Computed values

We ran DD-RSH-CAM on chlorine incorporated on the oxygen sublattice (site 1 of 5) in ScAlTiO5 (space group Cmc21, No. 36) (1 of 30 replaced) (remark: doubtful) and found that its calculated largest spacing between adjacent energy levels near the Fermi level is 4.063 eV.
When a neutral Mo vacancy (next to 4 S and 2 Se) in WMo3S3Se5 (space group Cm) (24-atom cell, from the pure elements) is calculated with DFT-LDA (remark: doubtful: it includes the strain energy of another functional's geometry), the defect formation enthalpy ΔHf is 5.88 eV.
We ran r2SCAN meta-GGA on a neutral vacant indium site in Zr7In (space group Fm-3m, No. 225) (indium-rich, 32 atoms/cell) and found that its defect formation enthalpy ΔHf is 3.64 eV.
When bismuth incorporated on the silicon sublattice (site 1 of 4) in ordered Ge0.75Si0.25 (space group P3m1, No. 156) (1 of 12 replaced) is calculated with HSE06 hybrid DFT (remark: doubtful), the total spin moment per cell is 1 μ_B.